formula	space group	system	theory	result
Co4NiSi10	R-3m	+1.6% (10-10) biaxial strain	PET-OMAD-S (machine-learned potential)	strain energy per atom 5.937 meV per atom; direction-averaged in-plane stress σ_ip (positive for tension) 4.633 GPa
CsInCl4	P42/nmc	-	PBEsol	average volume per atom 37.3 Å^3/atom
Pt3Pd2Ni3Si4	Pm	-	PBE	average volume per atom 13.5 Å^3/atom
V2NbW2C5	R-3m	at 10 GPa	PBEsol	a-axis lattice constant 3.003 Å; c 36.70 Å; D_calc 10.82 g/cm3; mean NN distance 2.104 Å; average of the 6 shortest interatomic distances from the V site 2.075 Å
Nb3VO8	Cmmm	-	PBEsol	total magnetic moment per atom 0.26 μ_B/atom
BaSrHfTiO6	F-43m	-	r2SCAN	effective mass of electrons 0.69 m_e
SbNbTe4	P-6m2	-	r2SCAN	DOS within ~0.2 eV of E_F 0.828 states/eV per atom
Cd4TeSeS2	Cm	-	PBEsol	harmonic mean of the directional hole effective masses 0.192 m_e